First-principles data

r2SCAN+rVV10 predicts that cubic Cl6PtRb2 (Fm-3m, No. 225) has a ρ of 4.06 g/cm³, a formation energy with respect to competing phases of -184 meV/atom and a cohesive energy of 3.29 eV atom⁻¹. In the lab, it shows a density of 3.94 g/cm³ (cubic, 291 K). DFT-r2SCAN predicts that orthorhombic Lu2O3 (Pbcn, No. 60) has a ρ of 10.05 g/cm³, a formation energy with respect to competing phases of 63 meV/atom and a cohesive energy of 7.23 eV atom⁻¹. Experiment gives Lu2O3 (Ia-3) a density of 9.4 g/cm³ (powder). DFT-r2SCAN predicts that tetragonal CaRh2Si2 (I4/mmm, No. 139) has a ρ of 6.04 g/cm³, a formation energy with respect to competing phases of -115 meV/atom, a cohesive energy of 5.51 eV atom⁻¹ and a density of states at the Fermi energy of 0.28 per eV per atom. DFT-r2SCAN gives tetragonal LiO6TaW (P42nm, No. 102) a ρ of 7.72 g/cm³, a formation energy with respect to competing phases of 34 meV/atom and a cohesive energy of 6.48 eV atom⁻¹. DFT-r2SCAN gives triclinic As2HgO7Sr (P-1, No. 2) a ρ of 5.89 g/cm³, a formation energy with respect to competing phases of -1 meV/atom and a cohesive energy of 4.20 eV atom⁻¹. r2SCAN+U predicts that Nd2CoGaO6 (R-3) (no spin) has a ρ of 7.71 g/cm³. DFT-r2SCAN predicts that YPd2Be3 (P6/mmm) has a ρ of 6.42 g/cm³, a formation energy with respect to competing phases of 69 meV/atom, a cohesive energy of 4.46 eV atom⁻¹ and a density of states at the Fermi energy of 0.46 per eV per atom. DFT-r2SCAN predicts that trigonal As2CaO6 (P-31m, No. 162) has a ρ of 4.59 g/cm³, a formation energy with respect to competing phases of -73 meV/atom and a cohesive energy of 4.70 eV atom⁻¹. DFT-r2SCAN gives tetragonal Al2GaGeNi2 (P-4m2, No. 115) a ρ of 5.91 g/cm³, a formation energy with respect to competing phases of 65 meV/atom, a cohesive energy of 4.28 eV atom⁻¹ and a density of states at the Fermi energy of 0.35 per eV per atom. DFT-r2SCAN predicts that hexagonal AlC2Sc2Ta (P63/mmc, No. 194) has a ρ of 6.00 g/cm³, a formation energy with respect to competing phases of 23 meV/atom, a cohesive energy of 6.52 eV atom⁻¹ and a density of states at the Fermi energy of 0.35 per eV per atom. r2SCAN+rVV10 gives TeO3 (R-3c) a ρ of 6.42 g/cm³, a formation energy with respect to competing phases of -74 meV/atom and a cohesive energy of 3.78 eV atom⁻¹. In experiments on it, the density is 5.07 g/cm³. DFT-r2SCAN predicts that cubic LiN4Zr3 (Pm-3m, No. 221) has a ρ of 6.10 g/cm³, a formation energy with respect to competing phases of 43 meV/atom, a cohesive energy of 6.46 eV atom⁻¹ and a density of states at the Fermi energy of 0.13 per eV per atom. DFT-r2SCAN gives tetragonal BiO4Pa (P4/mmm, No. 123) a ρ of 10.21 g/cm³, a formation energy with respect to competing phases of 19 meV/atom and a cohesive energy of 6.16 eV atom⁻¹. r2SCAN+rVV10 gives rhombohedral MgS2Y (R-3m, No. 166) a ρ of 3.82 g/cm³, a formation energy with respect to competing phases of 105 meV/atom, a cohesive energy of 4.98 eV atom⁻¹ and a density of states at the Fermi energy of 0.34 per eV per atom. r2SCAN+rVV10 predicts that monoclinic Cs2GeS2Te (C2/m, No. 12) has a ρ of 3.99 g/cm³, a formation energy with respect to competing phases of 10 meV/atom and a cohesive energy of 3.42 eV atom⁻¹. DFT-r2SCAN gives tetragonal HoIn5Tl2 (P4/mmm, No. 123) a ρ of 9.02 g/cm³ and a density of states at the Fermi energy of 0.45 per eV per atom.